First-principles data

According to r2SCAN meta-GGA, FeBeB (space group P-62m) has a V/N of 7.6 Å3/atom.
At the DFT (PBE) level, L21 Ni<sub>2</sub>TiSn shows a computed E<sub>g</sub> of 0.00 eV. Measurements on Ni2TiSn (Fm-3m) find a band gap of 0 eV (Heusler, a metal, no gap).
According to r2SCAN meta-GGA, LiAg2VO4 (space group Fdd2) has a V/N of 14.8 Å3/atom.
At the r2SCAN meta-GGA level, LiMgF3 (space group Im-3) shows a mass per unit volume of 2.88 g/cc, an energy above the convex hull of competing phases of 71 meV per atom and an energy of cohesion of 4.68 eV/atom.
According to HSE06 hybrid DFT, Ag1 At4 In1 (space group I-4) has a computed E<sub>g</sub> of 2.40 eV.
At the r2SCAN+rVV10 level, Br3 Cd2 Cl5 Cs4 (space group Pm) shows a formation energy per atom of -1.84 eV/atom.
According to r2SCAN meta-GGA, sodium lanthanum titanate (space group Imm2) has a formation energy per atom of -3.31 eV/atom.
According to vdW-DF3-opt2, P2 S1 Se2 (space group Cmc2<sub>1</sub>) has a computed monolayer E<sub>g</sub>,dir − E<sub>g</sub> of 0.22 eV, a monolayer ionization potential of 5.86 eV, a vacuum-level shift from one side of a freestanding layer to the other of 0.34 eV, a computed bandgap difference ΔE<sub>g</sub> (isolated layer minus bulk crystal) of 1.11 eV and a 2D magnetization M<sub>2D</sub> of a freestanding layer of 0 μB per nm².
At the r2SCAN+U level, VMoCl6 (space group R-3) shows a formation energy per atom of -1.31 eV/atom.
At the HSE06 hybrid DFT level, Al1 Au1 Hf1 (space group F-43m) shows a net magnetization of 0.00 μB/atom.
At the r2SCAN meta-GGA level, Li1 O1 Rb1 (space group Pnma) shows a net magnetization of 0.00 μB/atom.
At the HSE06 hybrid DFT level, Cu1 P3 Si2 (space group Imm2) shows a computed smallest direct band-gap energy E<sub>g</sub>,dir of 0.27 eV.
According to r2SCAN+rVV10, Ba2 Bi1 Eu1 O6 (space group Fm-3m) has a formation energy per atom of -2.54 eV/atom.
At the r2SCAN+U level, Co3 Mn7 O16 (space group Pm) (remark: the magnetic order is undecided) shows a max. atomic moment of 4.05 μB and a lowest energy among non-FM spin configurations, referenced to FM of -34 meV per magnetic atom.
According to r2SCAN+rVV10, Br3 I3 Rb2 (space group Pmc2<sub>1</sub>) has a mass per unit volume of 4.36 g/cc, an energy above the convex hull of competing phases of 2 meV per atom and an energy of cohesion of 2.36 eV/atom.
At the r2SCAN+rVV10 level, Al2 Cl7 Cu1 (space group P-42<sub>1</sub>m) shows a V/N of 27.8 Å3/atom.